Computed values

According to r²SCAN+D3(BJ), orthorhombic Cd4Se3Te [Pmm2, #25] has a volume of 29.8 Å^3/atom. At the r2SCAN meta-GGA level, tetragonal AgHg2BTe4 [I-4, #82] shows a ρ of 7.211 g cm⁻³, a mean nearest-neighbour distance of 2.499 Å, a unit-cell parameter a of 6.239 Å, a c lattice constant of 12.19 Å and an average distance from the Te site to its first coordination shell of 2.298 Å. At the r²SCAN+D3(BJ) level, trigonal Li2TiF6 [P-31m, #162] (remark: without LO-TO splitting) shows an ω_max(Γ) of 611 cm^-1. At the HSE06 hybrid DFT level, tetragonal MgSc3Pd2 [P4/mmm, #123] shows a formation energy of -0.73 eV per atom.